[DFT (r2SCAN)] amorphous oxide with a metal composition of In:Ga:Zn = 1:2:1, Zn atom (bonded to 4 O; 2.87 Å from the defect) at interstitial H (charge +1; as a hydroxyl; nearest metals In at 2.6 Å, Zn at 2.7 Å, In at 2.8 Å, Zn at 2.9 Å and In at 3.0 Å) (remark: such values missed their lab check; a learned potential made the glass; the sign means little, as η is near 1): QCC C_Q for Zn-67 = 15.0 MHz, quadrupolar asymmetry parameter ηQ = 0.99
[HSE06 on r2SCAN geometries] AlSb (F-43m) with Ge on 6.25% of the Al sites (1.1×10²¹ cm⁻³), periodic array of neutral dopants, at the undoped r2SCAN+rVV10 lattice, no spin-orbit coupling (remark: not checked against measurements; its carriers are neither clearly free nor bound): theoretical mean energy of the in-gap dopant band (minority spin, VBM = 0) = 1.46 eV, theoretical lowest energy of the in-gap impurity band in the minority-spin channel with respect to the valence band edge = 1.01 eV, theoretical in-gap impurity band (IB) upper edge for minority spin (VBM = 0) = 1.58 eV, occupation of the minority-spin impurity band in the band gap = 24 %, degree of localisation on Ge of the minority-spin impurity band in the gap = 20 %, percentage of the dopant-induced minority-spin band in the gap residing on the atoms next to germanium = 45 %
[hybrid DFT (HSE06)] m-zirconium(IV) oxide, substitutional Si on the Zr site paired with substitutional Ti on the Zr site, charge +1, spin 1/2, about C1 symmetry, nucleus: Zr with 7 O at 2.02 to 2.46 Å, 2.12 Å from the atom with the most spin (remark: a lower, rearranged state exists): quadrupole interaction constant eQV_zz/h for zirconium-91 = 37.6 MHz, electric field gradient asymmetry parameter = 0.85, net spin within the atom's Voronoi cell = -0.015 electrons, integrated s spin density inside the atomic PAW sphere = -0.002 electrons, spin-up minus spin-down p occupation in the atom's PAW sphere = -0.001 electrons, d contribution to the site's PAW-sphere spin magnetisation = -0.010 electrons
[HSE06 on r2SCAN geometries] cubic SiC (3C, F-43m) with 6.25% of the silicon atoms replaced by oxygen (3.0×10²¹ cm⁻³), periodic dopants (q = 0, site sym. mm2), undoped r2SCAN cell, w/o SOC (remark: not checked against measurements): doping-induced valence band edge shift (aligned at the host cores) = -0.014 eV, Bloch spectral weight of the VB edge = 75 %, O character of the VBM = 3.9 %, minority-spin VBM minus majority-spin VBM = 0.017 eV, dopant-induced CB edge shift (host-core reference) = 0.423 eV, remaining spectral weight at the bottom of the conduction band = 85 %
[transition-state theory on r2SCAN+rVV10] Si2N2O with an amorphous structure, reaction Si-O + H2S → Si-SH + H-O of one molecule with one Si-O bond, scission of a representative 1.64 Å bond, with 1 O and 3 N around the attacked silicon and 2 Si subtending 114° at the leaving oxygen (remark: not checked against measurements; a learned potential made the glass; other bonds change too; the highest of 2 saddles; the attacked bond doesn't fully break; no tunnelling or back reaction): log10 of the reaction rate per bond in s⁻¹ at 400 °C, in equilibrium with the gas at 1 bar = -22.8, log10 of the reaction rate per bond in s⁻¹ at 900 °C, in equilibrium with the gas at 1 bar = -11.1
[PBEsol ΔSCF on r2SCAN+rVV10 geometries] uncovered (100) face of Si0.5Ge0.5, reconstructed into asymmetric dimers with primitive (2×2) periodicity, surface Si atom (bonded to Si and 2 Ge, and to C of the adsorbate; 0.5 Å below the adsorbate-free surface's top heavy atom) beside intact adsorbed C2H4, coverage 0.82 × 10¹⁴ cm⁻² (remark: one random arrangement of the alloy): Si 2p3/2 BE (vs. E_vac of the adsorbate-free surface, one-point calibration to experiment) = 104.08 eV, Si 2p3/2 core-level shift with respect to the substrate line = -0.21 eV
[rev-vdW-DF2//r2SCAN+rVV10] Zr(NMe2)4 adsorbed on α-cristobalite SiO2(101) with 4.9 F per nm², associative (non-dissociative) adsorption at 0.61 nm⁻² (remark: not checked against measurements; at best metastable, as a reacted form is lower in r2SCAN+rVV10): adsorption energy E_ads (negative = exothermic) = -0.65 eV
[HISS] cubic yttrium sesquioxide, substitutional F on the O site, total magnetization (μB): 0 for q = +1, 1 for q = 0 (remark: such values missed their lab check): structural relaxation energy of the q = +1 state from the atomic positions of the q = 0 state = 1.47 eV, Huang–Rhys factor S for relaxation in charge state +1 from the geometry of charge state 0 = 39, ħΩ (charge +1, +1/0 configuration coordinate) = 34 meV, ħΩ (charge 0, +1/0 configuration coordinate) = 34 meV
[DFT (r2SCAN)] amorphous oxide with a metal composition of In:Ga:Zn = 2:3:1, O atom (bonded to 2 In and 1 Ga; 1.96 Å from the defect) at interstitial H (charge +1; as a hydroxyl; nearest metals Ga at 2.4 Å, Ga at 2.5 Å, In at 2.7 Å, Ga at 2.9 Å and Ga at 3.0 Å) (remark: such values missed their lab check; a learned potential made the glass): electric quadrupole coupling constant C_Q of the O-17 nucleus = 4.46 MHz, quadrupolar asymmetry parameter ηQ = 0.47
[r2SCAN ΔSCF on HSE06 geometries] Si3N4 on polar GaN surfaces, N atom (bonded to 2 Si at 1.65 to 1.66 Å with an angle of 142°; 3.3 Å from the defect's centre; 2.1 Å into the amorphous Si3N4 from the interface at the N face (000-1) of GaN) at an N vacancy (charge +1; 5.3 Å into the amorphous Si3N4 from the interface at the N face (000-1) of GaN) in a stack (remark: atoms' shifts narrowly missed their lab check; one small model of the interface; includes a wider rearrangement of the stack; atoms move off their sites; a bond of the stack has broken): XPS binding-energy shift of N 1s from the same atom's defect-free value = -2.08 eV
[r2SCAN+rVV10] NF3 adsorbed on GaN(0001) with OH on 3/4 of the top Ga atoms and H2O on the remaining 1/4, associative (non-dissociative) adsorption at 0.95 nm⁻² (remark: the slab has an unscreened polarization field; the surface is metastable, as it has a lower form; at best metastable, as a reacted form is lower in r2SCAN+rVV10): sum of the net atomic Bader charges over the adsorbate = -0.01 e, shift in the local vacuum level above the surface upon adsorption = 0.03 eV
[DFT (PBEsol)] Cl transport along the Σ7 symmetric tilt grain boundary of fcc Cu (boundary plane (321), tilt axis [-111]) (remark: the same calculation in r2SCAN missed its lab check; may depend on the cell's width): Em^[-111] (Cl interstitial/interstitialcy) = 1.00 eV, Em^[1-45] (Cl interstitial/interstitialcy) = 1.00 eV
[LDA on PBEsol geometries] Co2Si as a non-crystalline solid, melt-and-quench model, FM starting guess for the moments (remark: a learned potential made the glass): DOS(EF) = 1.1 states/(eV atom), energy above the Pnma crystal = 0.195 eV/atom
[harmonic transition-state theory on rev-vdW-DF2] reaction Mo((CH3)3CN)2(N(CH3)2)2* → Mo((CH3)3CN)2(CH3NCH2)(N(CH3)2)* + H* on Si-terminated Mo5Si3(110) (remark: this method missed its lab check on barriers): log10 of the forward rate coefficient in s⁻¹ at 200 °C = 2.1, log10 of the forward rate coefficient in s⁻¹ at 300 °C = 3.6, log10 of the forward rate coefficient in s⁻¹ at 400 °C = 4.6, lg(k_rev/s⁻¹) at 300 °C, site-normalised, unit coverages = 3.3, reactive sticking coefficient at 300 °C (log10) = -0.4
[ωB97M-V/SMD//B3LYP-D4] Si–O bond cleavage in Si(OH)F2-OSiH3 (a cluster model of SiO2) by OH⁻ in aqueous solution, extra explicit waters: 6, etchant: 1 M, mechanism: associative (remark: this method missed its lab check): Gibbs energy ΔG of the post-reactive complex relative to the reactants at infinite separation (25 °C) = -34.9 kJ/mol
[r2SCAN ΔSCF on HSE06 geometries] amorphous InGaZnO4 capped with amorphous Al2O3, O atom (bonded to 1 Al at 1.79 Å, 1 Ga at 1.90 Å and 1 Zn at 1.97 Å; 4.3 Å from the defect's centre; 1.8 Å into the amorphous InGaZnO4 from the interface) at an O vacancy with added 2 Cl (charge 0; 0.4 Å into the amorphous InGaZnO4 from the interface) in a stack (remark: atoms' shifts narrowly missed their lab check; one small model of the interface; includes a wider rearrangement of the stack): XPS binding-energy shift of O 1s from the same atom's defect-free value = 1.01 eV